DFT results

With r2SCAN+rVV10, we obtain for GaTi4Ge2SbO16 [Pmma] a G-modulus of 109 GPa and an elastic modulus of 280 GPa.
Calculations on CaCu2O4 [Ccce] with GGA-PBEsol yield a G-modulus of 23 GPa and an elastic modulus of 62 GPa.
Calculations on ZnTeO4 [P2/c] with GGA-PBEsol yield a G-modulus of 61 GPa and an elastic modulus of 160 GPa.
With r²SCAN, we obtain for ThOs₂P₂ [P4/nmm] a G-modulus of 96 GPa and an elastic modulus of 252 GPa.